N_O with added H near the a-Al2O3/a-InGaZn4O7 interface, within non-crystalline InGaZn4O7, 6.4 Å from interface no. 1; TASK (remark: one site in one model; the glass itself may hold the carrier; includes a wider rearrangement of the stack; the same calculation in HSE06 missed its lab check); thermodynamic transition level ε(+5/+3) relative to the valence band maximum of amorphous InGaZn4O7 0.04 eV; thermodynamic transition level ε(+3/0) relative to the valence band maximum of amorphous InGaZn4O7 0.22 eV